First-principles data

Formula & Symmetry & Case & Functional & Result \\
\hline
Co$_{13}$In$_5$Sc$_{36}$ & C2/m & - & r2SCAN meta-GGA & average volume per atom 20.1 Å^3/atom \\
Pt$_3$Sc$_2$Sr & P4/mmm & (001)-oriented surface & r2SCAN meta-GGA & ΔE$_{ads}$(OH) at the r²SCAN level -1.91 eV; ΔE$_{ads}$(OOH) at the r²SCAN level 1.28 eV; r²SCAN relative adsorption energy ΔΔE_ads(OH − OOH) -3.196 eV \\
stannic carbonate & R$\bar{3}$ & - & r2SCAN+rVV10 & calculated E$_g$ 3.86 eV \\
O$_{10}$Sn$_4$Ti & P$\bar{1}$ & magnesium at an interstitial site & the study of a defect in HSE06 (with r2SCAN's lattice and size correction) & HSE06 energy separation between the deepest defect level and the nearest band edge 0.56 eV \\